r2SCAN+rVV10 predicts that MnSSe [R3m] has an energy above hull of 8 meV/atom, a cohesive energy of 3.81 eV/atom and a density of 4.61 g/cm³.
r2SCAN predicts that YAsP4 [P21/m] has an energy above hull of 15 meV/atom, a cohesive energy of 4.05 eV/atom and a density of 3.77 g/cm³.